First-principles data

Compound; Space group; Case; Method; Remark; Mass-weighted atomic displacement between the relaxed 0 and -1 charge states [amu^½ Å]; Largest atomic displacement between the 0 and -1 charge states [Å]
monoclinic HfO2; P21/c; Y on Hf's site, net spin 1 μB at charge 0 and 0 μB at charge -1; HSE06; the same atoms are lower as another defect; 3.34; 0.16